{"compound": "rhombohedral YPdPtZn", "space_group": "No. 160", "method": "r2SCAN", "real permittivity ε′ at 633 nm": -3.6, "ε2 at 633 nm": 12}
{"compound": "monoclinic Y₄Cu₂Ga₅", "space_group": "No. 10", "method": "r2SCAN", "real permittivity ε′ at 633 nm": -3.6, "ε2 at 633 nm": 16}
{"compound": "cubic RhPdAgIn", "space_group": "No. 216", "method": "r2SCAN", "real permittivity ε′ at 633 nm": -3.5, "ε2 at 633 nm": 17}
{"compound": "LaScZnAl", "space_group": "F-43m", "method": "r2SCAN", "real permittivity ε′ at 633 nm": -0.59, "ε2 at 633 nm": 25}
{"compound": "tetragonal Sc₂MgTiC", "space_group": "No. 123", "method": "r2SCAN", "real permittivity ε′ at 633 nm": 6.3, "ε2 at 633 nm": 17}
{"compound": "orthorhombic Sc₃Ni", "space_group": "No. 71", "method": "r2SCAN", "real permittivity ε′ at 633 nm": -1.1, "ε2 at 633 nm": 13}
{"compound": "tetragonal Ca₂PdCu₄Ge₃", "space_group": "No. 115", "method": "r2SCAN", "real permittivity ε′ at 633 nm": -9.6, "ε2 at 633 nm": 13}
{"compound": "tetragonal BaAgS₂", "space_group": "No. 123", "method": "r2SCAN+rVV10", "real permittivity ε′ at 633 nm": -1.0, "ε2 at 633 nm": 2.4}
{"compound": "tetragonal Sc₂RhIn", "space_group": "No. 123", "method": "r2SCAN", "real permittivity ε′ at 633 nm": 0.32, "ε2 at 633 nm": 16}
{"compound": "cubic Pt₄AuSe₈", "space_group": "No. 216", "method": "r2SCAN", "real permittivity ε′ at 633 nm": 12, "ε2 at 633 nm": 11}
{"compound": "VRh3Zn2", "space_group": "P4/mmm", "method": "r2SCAN", "real permittivity ε′ at 633 nm": 7.9, "ε2 at 633 nm": 29}
{"compound": "hexagonal Y₃InO", "space_group": "No. 194", "method": "r2SCAN", "real permittivity ε′ at 633 nm": 0.95, "ε2 at 633 nm": 12}